{"compound": "dissociative electron capture by gaseous SiFBrI2 to give SiFI2 + Br⁻", "method": "CCSD(T)//ωB97X-D3(BJ)", "remark": "not checked against measurements", "thermochemical threshold energy at 0 K [eV]": 0.52}
{"compound": "gas-phase electron-impact dissociative ionization e + SbCl2 → SbCl⁺ + Cl + 2e", "method": "PBE0-D3(BJ)//ωB97X-D3(BJ)", "remark": "not checked against measurements", "thermochemical threshold energy at 0 K [eV]": 11.66}
{"compound": "gas-phase dissociative electron attachment e⁻ + SnMe2F2 → SnMeF2 + CH3⁻", "method": "PBE0-D3(BJ)//ωB97X-D3(BJ)", "remark": "not checked against measurements", "thermochemical threshold energy at 0 K [eV]": 2.92}
{"compound": "gas-phase reaction e + SO2F → SOF + O⁺ + 2e", "method": "CCSD(T)//ωB97X-D3(BJ)", "remark": "not checked against measurements", "thermochemical threshold energy at 0 K [eV]": 17.12}